Computed values

Formula, Symmetry, Case, Theory, Remark, Calculated smallest direct gap [eV]
Sr₃Mg₂P₄, #12, -, DFT-r2SCAN, doubtful: the gap is so narrow that the bands may be crossed or inverted, 0.110
B₇N₄P₃, #119, uniaxial strain ε = +2% along [100], GFN1-xTB (tight binding), -, 2.809
Ca₂AuO₂Cl, #166, -, DFT-PBEsol, -, 2.851
As₂SeSBr₂, #6, -, HSE06+D3, -, 1.773